According to PBEsol+DMFT, a neutral Cr vacancy in cubic CrMnRuSb [F-43m, No. 216] (32 atoms per supercell) has a largest lasting moment of a d shell in the paramagnet of 3.813 μB and a largest instantaneous moment of a d shell of 3.922 μB.

At the DFT-r2SCAN level, a neutral Co-on-Sc antisite defect in monoclinic ScZrCoGe₂ [C2/m, No. 12] (relative to the pure elements, supercell of 30 atoms) shows a formation energy of 2.95 eV.

According to DFT-PBEsol, tetragonal Ca₂MgPt₇P₃ [I-4m2, No. 119] has a density of states within about 0.4 eV of the Fermi level of 0.324 states/eV per atom.

According to SevenNet-l3i5+D3(BJ) (machine-learned potential), a neutral Zn-on-Ga antisite defect in monoclinic Zn₃GaAlN₄ [Cc, No. 9] (relative to the pure elements, supercell of 36 atoms) has a formation energy of 1.77 eV.

According to r²SCAN+D3(BJ), a neutral S vacancy (site 2 of 3) in monoclinic Ti₂Pt₂S₃Se₅ [Pm, No. 6] (24 atoms per supercell) has a mean outward shift of the defect site's first shell of neighbours of 0.049 Å and a largest shift of a host atom of 0.085 Å.

At the DFT-PBEsol level, Pd2Zn5 [P4/mbm] shows a density of states within about 0.4 eV of the Fermi level of 0.351 states/eV per atom, a shear modulus (Hill average) of 39.42 GPa, a Young's modulus (Hill average) of 107.0 GPa, an elastic constant C11 of 191.4 GPa, an elastic constant C12 of 96.26 GPa and an elastic constant C13 of 78.97 GPa.

At the PET-OMAD-S (machine-learned potential) level, orthorhombic Pd₁₀Au₂InBi₃ [Pmmm, No. 47] shows a volume of 16.9 Å³ per atom.

According to DFT-HSE06, a neutral Al vacancy (site 1 of 3) in monoclinic In₂Ga₃Al₃P₈ [Pm, No. 6] (relative to the pure elements, supercell of 32 atoms) (remark: doubtful: it includes the strain energy of another functional's geometry) has a formation energy of 5.73 eV.

At the HSE06+D3(BJ) level, Sn2Ge2SSe7 [Pm] shows a calculated widest gap near the Fermi level of 0.765 eV and a calculated gap between filled and empty levels of 0.765 eV.

At the DFT-HSE06 level, Ag at the Cu position in stannite copper cadmium tin sulfide [I-42m, No. 121] (site fraction 1/8) (remark: doubtful) shows a calculated widest gap near the Fermi level of 1.123 eV. When undoped Cu2CdSnS4 (I-42m) is measured, the optical gap is 1.37 eV.

At the PET-OMAD-S (machine-learned potential) level, Ge at the Si position in hexagonal Nb₄AlSiC₂ [P-6m2, No. 187] (site fraction 1/4) shows a substitution energy of 0.10 eV.

At the TASK level, NaAcPb2S4 [I-4m2] shows a mean electron effective mass of 0.29 electron masses.

At the AM05 level, a neutral Rb interstitial in RbGeO6I [P312] (27-atom cell, from the pure elements) (remark: doubtful: it includes the strain energy of another functional's geometry) shows a formation energy of -0.72 eV.

At the DFT-r2SCAN level, Sn substituting for V (4-fold site) in K3V5O14 [P31m] (1 in 10) shows a net spin moment of the cell of 1 μB and a largest spin moment on one atom of 0.190 μB.

According to TASK, monoclinic BaV₃O₈ [P2₁/m, No. 11] has a largest spin moment on one atom of 1.030 μB.

According to DFT-HSE06, a neutral Cd self-interstitial in monoclinic Mg₂Cd₂Se₃Te [Cm, No. 8] (32 atoms per supercell) has a calculated widest gap near the Fermi level of 1.119 eV and a calculated gap between filled and empty levels of 0.927 eV.

According to HSE06+D3, monoclinic Nb₃VS₁₀ [Pm, No. 6] has a calculated band gap of 1.43 eV.

According to SevenNet-0 (machine-learned potential), a neutral Y vacancy in tetragonal Mg₅LaY₂ [I4/mmm, No. 139] (relative to the pure elements, supercell of 40 atoms) has a formation energy of 1.19 eV.

According to rVV10, a sheet of Hf2VSnSe8 [P2/m] (2 layers) (remark: not the ground state) has a density of states within about 0.2 eV of the Fermi level of 0.214 states/eV per atom, a spin polarisation near the Fermi level of 20.75 % and a largest spin moment on one atom of 0.619 μB.

At the DFT-PBEsol level, Hg6TeS5 [P1] shows a density of 8.361 g/cm³, a mean distance to the nearest neighbour of 2.422 Å, a lattice constant a of 4.286 Å, a lattice constant b of 7.262 Å, a lattice constant c of 10.35 Å and a mean distance from Te to its 4 nearest neighbours of 2.883 Å.

At the DFT-PBEsol level, tetragonal Pb₅SSe₃Te [I4mm, No. 107] (remark: doubtful: the gap is so narrow that the bands may be inverted) shows a mean electron effective mass of 0.53 electron masses.

At the PET-OMAD-S (machine-learned potential) level, hexagonal TiZr₈ [P6/mmm, No. 191] shows a formation energy of 0.02 eV per atom.

According to DFT-r2SCAN, monoclinic Y₃Sc₂AlN₆ [Cm, No. 8] has a formation energy of -1.81 eV per atom.

At the DFT-HSE06 level, a neutral C vacancy in hexagonal Sc₄InGeC₂ [P-6m2, No. 187] (32 atoms per supercell) shows a density of states within about 0.4 eV of the Fermi level of 0.259 states/eV per atom.

According to DFT-PBEsol, MnPt5 [Cmmm] has a bulk modulus of 257 GPa.

At the optB88-vdW level, the (11-20) surface of rhombohedral HfZr₂NbN₄ [R-3m, No. 166] (4.8 Å thin film) shows a work function of 3.67 eV.

At the optB86b-vdW level, the (100) surface of tetragonal Mg₂CdZnO₄ [I-42m, No. 121] (11.8 Å thin film) shows an ionization potential of 6.24 eV.

According to PET-MAD-S 1.6 (machine-learned potential), orthorhombic Cs₃RbF₈ [Immm, No. 71] has a formation energy of -1.86 eV per atom.

At the DFT-HSE06 level, the (100) surface of monoclinic RhCuSe₄ [P2/m, No. 10] (9.6 Å thin film) (remark: doubtful: it includes the strain energy of another functional's geometry) shows a surface energy of 0.55 J/m².

According to BEEF-vdW, monoclinic Ba₂Ag₂Cu₂Se₃S [Cm, No. 8] has a hole mass (harmonic mean over directions) of 0.609 m_e.

At the DFT-r2SCAN level, a neutral Hf vacancy (site 1 of 2) in a sheet of Hf₃PtS₈ (relative to the pure elements, supercell of 36 atoms) shows a formation energy of 10.10 eV.

At the DFT (LDA) level, a two-dimensional crystal of trigonal Li₂PdBr₆ [P-31m, No. 162] (1L) shows an electron affinity of 5.82 eV.